First-principles data

LaAlB2O6 (R-3, #148)
functional: LDA
volume per atom: 10.2 A^3/atom

Pd3PtGeSi3 (P4mm, #99)
functional: AM05
density of states within about 0.2 eV of the Fermi energy: 0.346 states/eV per atom

BeAg2TiS4 (I-42m, #121), -2% strain applied along the [100] axis
functional: HSE06
remark: without LO-TO splitting
ω_max(Γ): 492 cm-1

VNbO5 (P4/nmm, #129)
functional: evGW0@r²SCAN
calculated band gap: 3.58 eV

Sn2Si3Ge5 (R3m, #160)
functional: HSE06
ΔHf: 0.09 eV atom⁻¹

Sn2PtS3Se3 (Cm), at 1 GPa
functional: HSE06
calculated direct band gap: 1.851 eV

Fr2CdH4 (I4/mmm, #139), cell parameters taken from Fr2MgH4
functional: DD-r²SCANH
calculated band gap: 3.27 eV

AlGa3P2As2 (P3m1), at 4 GPa
functional: GFN1-xTB (tight binding)
volume per atom: 21.5 A^3/atom

hcp rhodium
functional: r2SCAN
basal-plane resistivity due to electron-phonon scattering at 300 K: 10.83 μΩ cm
c-axis ρe-ph at 300 K: 7.181 μΩ cm
electron-phonon mass enhancement parameter λ: 0.543
300 K electron mean free path: 4.753 nm
experimental value: Rh (Fm-3m): resistivity = 4.5 μΩ cm (273 to 373 K), resistivity = 4.33 μΩ cm (polycrystal, 273 K, wrought metal), electron–phonon coupling constant = 0.27 (empirical, from tunnelling, Tc and specific heat)

CaN2Cl2 (C2/m, #12), (001) plane strained biaxially by +1.6%
functional: vdW-DF-cx
calculated direct band gap: 5.359 eV

MnAlSn (I4mm, #107)
functional: WC
ΔHf: 0.01 eV atom⁻¹

Ag2SiSe3 (P21/c), -3.6% uniaxial strain along [010]
functional: HSE06
calculated direct band gap: 1.923 eV
strain energy Es: 3.513 meV per atom
uniaxial tensile stress (negative in compression): -1.259 GPa